- IrCo₂Al₄ in R-3m, rhombohedral, neutral interstitial nitrogen (Nᵢ), 28-site supercell: DFT (r2SCAN) density of states within about 0.4 eV of the Fermi level 0.557 states/eV per atom
- TiMoCoAl in F-43m, cubic, iron at the molybdenum position (Fe_Mo), 1-in-8 replacement: DFT (r2SCAN) density of states within about 0.4 eV of the Fermi level 0.631 states/eV per atom, spin polarisation near the Fermi level 1.82 %, net spin moment of the cell 31 μB, largest spin moment on one atom 2.744 μB
- iron distannide in Fmmm, orthorhombic, lead at the iron position (Pb_Fe), 1-in-12 replacement: hybrid DFT (HSE06) density of states within about 0.4 eV of the Fermi level 0.393 states/eV per atom, spin polarisation near the Fermi level 1.10 %, net spin moment of the cell 2.313 μB, largest spin moment on one atom 3.138 μB
- Ta2Nb2Mn in I4/mmm: DFT (PBEsol) density of states within about 0.4 eV of the Fermi level 0.864 states/eV per atom